PBE+D3(BJ) gives Mo₂S₃Se (C2/m, #12) (+1.6% (100) biaxial strain) a directional harmonic mean hole mass ⟨1/mh*⟩⁻¹ of 0.710 m_0, an E_strain of 6.967 meV atom⁻¹ and a ⟨σ∥⟩ (tension positive) of 3.993 GPa.